Simulation summary

Calculations on tetragonal AgCuAl₂Se₄ (No. 82) with vdW-DF2 yield an elastic stiffness c13 of 39.92 GPa, an elastic stiffness c33 of 63.79 GPa, an elastic stiffness c44 of 27.37 GPa, a ν_VRH of 0.315, a longitudinal acoustic velocity (polycrystalline average) of 4.134 km/s and a transverse acoustic velocity vT in polycrystalline form of 2.147 km/s.
With SG4, we obtain for trigonal NaIrTe₂ (No. 164) an elastic stiffness c13 of 32.07 GPa, an elastic stiffness c33 of 46.93 GPa, an elastic stiffness c44 of 22.02 GPa, a ν_VRH of 0.268, a longitudinal acoustic velocity (polycrystalline average) of 3.316 km/s and a transverse acoustic velocity vT in polycrystalline form of 1.867 km/s.
Calculations on hexagonal InVSe₂ (No. 187) with HSE06 yield an elastic stiffness c13 of 11.87 GPa, an elastic stiffness c33 of 92.13 GPa, an elastic stiffness c44 of 12.73 GPa, a ν_VRH of 0.271, a longitudinal acoustic velocity (polycrystalline average) of 3.744 km/s and a transverse acoustic velocity vT in polycrystalline form of 2.098 km/s.
With r2SCAN, we obtain for trigonal SrMg₅P₄ (No. 164) an elastic stiffness c13 of 29.84 GPa, an elastic stiffness c33 of 111.1 GPa, an elastic stiffness c44 of 37.71 GPa, a ν_VRH of 0.264, a longitudinal acoustic velocity (polycrystalline average) of 6.477 km/s and a transverse acoustic velocity vT in polycrystalline form of 3.668 km/s.
Calculations on ScZrIn (I4mm) with r2SCAN yield an elastic stiffness c13 of 73.88 GPa, an elastic stiffness c33 of 95.80 GPa, an elastic stiffness c44 of 86.06 GPa, a ν_VRH of 0.291, a longitudinal acoustic velocity (polycrystalline average) of 4.745 km/s and a transverse acoustic velocity vT in polycrystalline form of 2.575 km/s.
Calculations on trigonal TePBr (No. 156) with rev-vdW-DF2 yield an elastic stiffness c13 of 16.41 GPa, an elastic stiffness c33 of 36.88 GPa, an elastic stiffness c44 of 15.43 GPa and a ν_VRH of 0.241.
Calculations on tetragonal TiRhPtIn (No. 119) with PBEsol yield an elastic stiffness c13 of 160.1 GPa, an elastic stiffness c33 of 311.4 GPa, an elastic stiffness c44 of 87.05 GPa, a ħω_p (directional average) of 2.369 eV, a c-axis Drude plasma frequency of 3.293 eV and a direction-averaged resistivity scaling figure of merit (ρ0λ) of 32.28 10⁻¹⁶ Ω m².
Calculations on tetragonal MoNi (No. 123) with PBEsol yield an elastic stiffness c13 of 221.9 GPa, an elastic stiffness c33 of 321.1 GPa, an elastic stiffness c44 of 155.4 GPa, a ħω_p (directional average) of 6.937 eV, a basal-plane Drude plasma energy ħω_p of 7.429 eV and a c-axis Drude plasma frequency of 5.830 eV.
Calculations on tetragonal Mn₂GaBi₃ (No. 115) with PBEsol yield an elastic stiffness c13 of 46.01 GPa, an elastic stiffness c33 of 120.7 GPa, an elastic stiffness c44 of 25.20 GPa, a maximum atom-resolved spin moment of 3.458 μB, a ν_VRH of 0.306 and a longitudinal acoustic velocity (polycrystalline average) of 3.059 km/s.
With PBEsol, we obtain for tetragonal InBN₂ (No. 115) an elastic stiffness c13 of 155.2 GPa, an elastic stiffness c33 of 429.4 GPa, an elastic stiffness c44 of 119.3 GPa, a ν_VRH of 0.278, a longitudinal acoustic velocity (polycrystalline average) of 7.594 km/s and a transverse acoustic velocity vT in polycrystalline form of 4.209 km/s.
With PBEsol, we obtain for LaAuSi2 (R-3m) an elastic stiffness c13 of 73.99 GPa, an elastic stiffness c33 of 126.1 GPa, an elastic stiffness c44 of 60.58 GPa, a ħω_p (directional average) of 2.494 eV, a basal-plane Drude plasma energy ħω_p of 2.540 eV and a c-axis Drude plasma frequency of 2.399 eV.
With LDA, we obtain for hexagonal LuCuO₂ (No. 194) an elastic stiffness c13 of 116.3 GPa, an elastic stiffness c33 of 351.3 GPa, an elastic stiffness c44 of 12.80 GPa and a ν_VRH of 0.384.
With LDA, we obtain for trigonal Al₃P₂As (No. 156) an elastic stiffness c13 of 45.86 GPa, an elastic stiffness c33 of 163.8 GPa, an elastic stiffness c44 of 39.71 GPa, a ν_VRH of 0.275, a Vickers hardness (empirical model) of 6.821 GPa and a longitudinal acoustic velocity (polycrystalline average) of 7.089 km/s.
With PBEsol, we obtain for Li4HgP2 (R-3m) an elastic stiffness c13 of 11.66 GPa, an elastic stiffness c33 of 105.6 GPa and an elastic stiffness c44 of 1.56 GPa.
Calculations on tetragonal AgGa₂Ge (No. 123) with r2SCAN (remark: doubtful: it relaxed to a cell whose proportions differ from the given one's by over 8%) yield an elastic stiffness c13 of 68.48 GPa, an elastic stiffness c33 of 87.45 GPa, an elastic stiffness c44 of 1.91 GPa, a ħω_p (directional average) of 9.355 eV, a basal-plane Drude plasma energy ħω_p of 9.147 eV and a c-axis Drude plasma frequency of 9.758 eV.
With PBEsol, we obtain for rhombohedral Ca₄N₂ClI (No. 166) an elastic stiffness c13 of 27.15 GPa, an elastic stiffness c33 of 104.2 GPa, an elastic stiffness c44 of 31.95 GPa, a ν_VRH of 0.232, a longitudinal acoustic velocity (polycrystalline average) of 5.580 km/s and a transverse acoustic velocity vT in polycrystalline form of 3.296 km/s.
Calculations on tetragonal NbCuZn₂ (No. 123) with HSE06 yield an elastic stiffness c13 of 100.8 GPa, an elastic stiffness c33 of 162.0 GPa, an elastic stiffness c44 of 105.8 GPa, a ν_VRH of 0.286, a longitudinal acoustic velocity (polycrystalline average) of 5.119 km/s and a transverse acoustic velocity vT in polycrystalline form of 2.803 km/s.
Calculations on Ba5Sb2OSe (P4/mmm) with PBEsol yield an elastic stiffness c13 of 20.53 GPa, an elastic stiffness c33 of 70.86 GPa, an elastic stiffness c44 of 17.05 GPa, a ν_VRH of 0.262, a longitudinal acoustic velocity (polycrystalline average) of 3.537 km/s and a transverse acoustic velocity vT in polycrystalline form of 2.010 km/s.
Calculations on trigonal ScGaAl₂N₄ (No. 156) with PBEsol yield an elastic stiffness c13 of 113.3 GPa, an elastic stiffness c33 of 297.4 GPa, an elastic stiffness c44 of 60.35 GPa, a ν_VRH of 0.307, a longitudinal acoustic velocity (polycrystalline average) of 8.405 km/s and a transverse acoustic velocity vT in polycrystalline form of 4.434 km/s.
With PBEsol, we obtain for rhombohedral SnHfO₃ (No. 160) an elastic stiffness c13 of 82.63 GPa, an elastic stiffness c33 of 158.6 GPa, an elastic stiffness c44 of 51.83 GPa, a ν_VRH of 0.311, a longitudinal acoustic velocity (polycrystalline average) of 5.064 km/s and a transverse acoustic velocity vT in polycrystalline form of 2.650 km/s.
With LDA, we obtain for trigonal Al₂BP₂As (No. 156) an elastic stiffness c13 of 52.33 GPa, an elastic stiffness c33 of 225.2 GPa, an elastic stiffness c44 of 47.11 GPa, a ν_VRH of 0.258, a Vickers hardness (empirical model) of 8.515 GPa and a longitudinal acoustic velocity (polycrystalline average) of 7.456 km/s.
With HSE06, we obtain for trigonal BaRaPd₂O₆ (No. 156) an elastic stiffness c13 of 21.01 GPa, an elastic stiffness c33 of 212.9 GPa, an elastic stiffness c44 of 11.22 GPa, a ν_VRH of 0.314, a longitudinal acoustic velocity (polycrystalline average) of 3.787 km/s and a transverse acoustic velocity vT in polycrystalline form of 1.973 km/s.
Calculations on Co2In3 (P-3m1) with PBEsol yield an elastic stiffness c13 of 65.06 GPa, an elastic stiffness c33 of 229.9 GPa, an elastic stiffness c44 of 56.40 GPa, a maximum atom-resolved spin moment of 0.352 μB, a ν_VRH of 0.294 and a longitudinal acoustic velocity (polycrystalline average) of 4.587 km/s.
With r2SCAN, we obtain for tetragonal MgCd₄S₅ (No. 119) an elastic stiffness c13 of 54.72 GPa, an elastic stiffness c33 of 72.82 GPa, an elastic stiffness c44 of 26.84 GPa, a ν_VRH of 0.367, a longitudinal acoustic velocity (polycrystalline average) of 4.476 km/s and a transverse acoustic velocity vT in polycrystalline form of 2.050 km/s.
With PBEsol, we obtain for tetragonal Mg₂SiGeAs₄ (No. 82) an elastic stiffness c13 of 49.97 GPa, an elastic stiffness c33 of 66.92 GPa, an elastic stiffness c44 of 38.49 GPa, a ν_VRH of 0.310, a longitudinal acoustic velocity (polycrystalline average) of 4.911 km/s and a transverse acoustic velocity vT in polycrystalline form of 2.578 km/s.
Calculations on tetragonal Y₂PtZn (No. 123) with HSE06 yield an elastic stiffness c13 of 53.67 GPa, an elastic stiffness c33 of 108.6 GPa, an elastic stiffness c44 of 41.19 GPa, a ν_VRH of 0.290, a longitudinal acoustic velocity (polycrystalline average) of 4.015 km/s and a transverse acoustic velocity vT in polycrystalline form of 2.184 km/s.
With rVV10, we obtain for trigonal V₂SSe₂Te (No. 156) an elastic stiffness c13 of 17.09 GPa, an elastic stiffness c33 of 47.55 GPa, an elastic stiffness c44 of 9.54 GPa, a maximum atom-resolved spin moment of 1.016 μB and a ν_VRH of 0.263.
With PBEsol, we obtain for rhombohedral LaRhSi₂ (No. 166) an elastic stiffness c13 of 72.08 GPa, an elastic stiffness c33 of 165.4 GPa, an elastic stiffness c44 of 70.75 GPa, a ħω_p (directional average) of 3.615 eV, a basal-plane Drude plasma energy ħω_p of 3.975 eV and a c-axis Drude plasma frequency of 2.757 eV.
Calculations on tetragonal AgZn₂AlS₄ (No. 121) with PBEsol yield an elastic stiffness c13 of 66.00 GPa, an elastic stiffness c33 of 99.55 GPa, an elastic stiffness c44 of 38.24 GPa, a ν_VRH of 0.338, a longitudinal acoustic velocity (polycrystalline average) of 5.288 km/s and a transverse acoustic velocity vT in polycrystalline form of 2.616 km/s.
Calculations on rhombohedral Ga₃BP₄ (No. 160) with PBEsol yield an elastic stiffness c13 of 47.01 GPa, an elastic stiffness c33 of 220.5 GPa, an elastic stiffness c44 of 55.01 GPa, a ν_VRH of 0.241, a Vickers hardness (empirical model) of 9.086 GPa and a longitudinal acoustic velocity (polycrystalline average) of 6.651 km/s.
Calculations on tetragonal TaNiGa (No. 107) with PBEsol yield an elastic stiffness c13 of 165.5 GPa, an elastic stiffness c33 of 246.7 GPa, an elastic stiffness c44 of 120.8 GPa, a ħω_p (directional average) of 4.964 eV, a basal-plane Drude plasma energy ħω_p of 4.912 eV and a c-axis Drude plasma frequency of 5.067 eV.
Calculations on tetragonal SrAgO₂ (No. 123) with PBEsol yield an elastic stiffness c13 of 29.08 GPa, an elastic stiffness c33 of 138.2 GPa, an elastic stiffness c44 of 27.48 GPa, a ħω_p (directional average) of 4.527 eV, a basal-plane Drude plasma energy ħω_p of 5.519 eV and a c-axis Drude plasma frequency of 0.749 eV.